Crystal; Space group; Functional; Electron effective mass m* [m0]
AgRuCl₄; P1̄; r2SCAN+rVV10; 3.90
Cs₂PtU₃O₁₂; R3̄m; r2SCAN; 19.00
Cu2GeTeSe2; Imm2; HSE06 with spin–orbit coupling; 0.27
BaLaCdNbO₆; P1; r2SCAN; 1.90
Nd₃FeGaSe₇; P6₃; r2SCAN; 5.60
Li₄CoCr₃O₈; P2/m; r2SCAN+U; 4.10
NiAsF; P2₁; r2SCAN; 1.80
C₁₅H₁₄O₄S; P1̄; r2SCAN+rVV10; 25.00
ordered LaOI₀.₅Cl₀.₅; P4mm; r2SCAN; 1.00
CaSiO₃; P2₁/m; r2SCAN; 0.50
CrTiV2O10; P-4m2; r2SCAN+rVV10; 2.00
CaMnSi; P4/nmm; r2SCAN; 0.61